Calculated properties

Task: estimate the r²SCAN+rVV10 result for a (0001)-oriented rhombohedral Sn2PBr surface (R-3m).
Answer: surface energy 0.2 J/m2

Task: estimate the r²SCAN+rVV10 result for the (100) surface of cubic CaGeO3 perovskite (Pm-3m) (remark: perhaps lowered by a distortion).
Answer: surface energy 1.4 J/m2

Q: What does r²SCAN+rVV10 give for a (101)-oriented tetragonal Mg2TiSnAs4 surface (I-42m)?
A: The surface energy is 0.8 J/m2.

Task: estimate the DFT-r2SCAN result for a (100)-oriented L12 Fe3Al surface.
Answer: surface energy 2.4 J/m2